DFT results

When Ba₂SrY₃Ag₃In₃ in Imm2 is calculated with DFT-PBEsol, the volume per atom is 28.3 Å3/atom. When a two-dimensional (2D) nanosheet of InSiTe₃ in P-31m (1 monolayer) is calculated with r²SCAN+D3(BJ), the conduction-band effective mass is 0.35 mₑ. We ran DFT-r2SCAN on the (100) facet of AgBiSTe in P4/nmm (4.7-Å-thick slab) and found that its conduction band minimum below the vacuum level is 4.31 eV. We ran DFT-PBEsol on Mn2PtPd in Pmmm (remark: not the ground state) and found that its unit-cell parameter a is 2.899 angstrom, its unit-cell edge length b is 3.426 angstrom, its c lattice constant is 5.807 angstrom, its volumetric mass density is 11.84 g/cc, its ⟨d_NN⟩ is 2.672 angstrom and its separation of the closest pair of atoms is 2.671 angstrom. When P_O (site 4 of 4) in NbVO₅ in Pnma (substitution level 1/20) is calculated with r²SCAN+D3(BJ), the substitutional energy is 5.41 eV. When ScPd₇Ge₂ in I4/mmm is calculated with SevenNet-l3i5 (machine-learned potential), the K_0 is 131 GPa. When the (001) facet of Ba₅P₄ in Cmce (8.3-Å-thick slab) is calculated with HSE12s, the calculated energy band gap is 1.20 eV. When Mg₆Zn₂SeS₅Te₂ in Fmm2 is calculated with SevenNet-0 (machine-learned potential), the enthalpy of formation is -1.11 eV per atom. We ran DFT-HSE06 on BaAlSnH in P3m1 and found that its enthalpy of formation is -0.58 eV per atom. When Cu_Ca in Ca₃PBr₃ in Pm-3m (Cu doping level: 8.33%) is calculated with DFT-r2SCAN (remark: doubtful: the moment doesn't fit the electron count, so bands are partly filled on this k-mesh), the calculated largest E_g near the Fermi energy is 2.033 eV and the calculated HOMO-LUMO gap is 0.000 eV. We ran optPBE-vdW on Ca₂MgZnBi₄ in C2 (remark: doubtful) and found that its average DOS within approximately ±0.4 eV of the Fermi level is 0.170 states/eV per atom. When a two-dimensional (2D) nanosheet of GeSbTe in Pnna (1 monolayer) is calculated with HISS, the calculated lowest direct bandgap is 2.194 eV and the hole effective mass (harmonic mean over directions) is 0.653 mₑ. When the (010) facet of Sc₂CuSe in Cmcm (10.5-Å-thick slab) is calculated with DFT-HSE06, the calculated energy band gap is 0.00 eV. When Mo₃RuGe₄ in R3 is calculated with LAK (remark: doubtful: it includes the strain energy of another functional's geometry), the mixing energy relative to RuGe and MoGe in the P213 structure is 33.26 meV per atom. We ran DFT-PBEsol on the (101) facet of VPt in P4/mmm (11.0-Å-thick slab) and found that its work function is 5.11 eV. We ran optB86b-vdW on CaZnAsCl in R-3m and found that its conduction-band effective mass is 0.14 mₑ. We ran r²SCAN+D3(BJ)-ATM on the (110) surface of Zr2TiCu in P4/mmm (10.8 Å film) (remark: doubtful) and found that its average DOS within approximately ±0.2 eV of the Fermi level is 1.205 states/eV per atom. When the (010) facet of Pd₄Au₅ in Immm (8.5-Å-thick slab) is calculated with DFT-HSE06, the average DOS within approximately ±0.2 eV of the Fermi level is 0.463 states/eV per atom. When the (001) facet of MgYPd in Pnma (17.1-Å-thick slab) is calculated with DFT-r2SCAN, the average DOS within approximately ±0.2 eV of the Fermi level is 0.679 states/eV per atom. We ran DFT-r2SCAN on AuCu4 in I4/m and found that its unit-cell parameter a is 5.881 angstrom, its c lattice constant is 3.683 angstrom, its volumetric mass density is 11.76 g/cc, its ⟨d_NN⟩ is 2.551 angstrom and its separation of the closest pair of atoms is 2.530 angstrom. We ran OFR2 on Au substituting for Ag in PtAg3 in Pm-3m (1 in 24) and found that its average DOS within approximately ±0.4 eV of the Fermi level is 0.338 states/eV per atom. We ran DFT-r2SCAN on the (11-20) surface of Ni3C in P6322 (4.5 Å film) and found that its surface energy γ is 2.48 J m-2. We ran DFT-PBEsol on Hg_In in InGa₂Sb₃ in C2 (substitution level 1/6) and found that its unit-cell parameter a is 7.852 angstrom, its unit-cell edge length b is 9.392 angstrom, its c lattice constant is 7.829 angstrom, its avg. dopant–NN distance (10 neighbors) is 3.260 angstrom and its relative change in volume per atom is -0.266 %. We ran HISS+SOC on the (010) surface of MgSe2 in C2/m (8.9 Å film) (remark: doubtful: it includes the strain energy of another functional's geometry) and found that its surface energy γ is 0.51 J m-2.